DFT results

With r2SCAN, we obtain for a Zn atom (bonded to 5 O; 3.01 Å from the defect) at interstitial H (charge -1; as a hydroxyl; nearest metals Ga at 2.4 Å, Ga at 2.5 Å, Ga at 2.6 Å, Ga at 2.8 Å and Zn at 3.0 Å) in amorphous Ga-Zn oxide (Ga:Zn = 2:1) (remark: not checked against measurements; a learned potential made the glass; metals trap two of the electrons; includes a lasting rearrangement of the glass; without the cell's charged background, about 0.2 eV higher per unit of positive charge; with the core hole its sign may differ) an initial-state Zn 1s core-level binding energy shift relative to the Zn average in the defect-free film of -0.55 eV and an initial-state ΔBE(Zn 1s) vs. the same atom without the defect of 0.12 eV.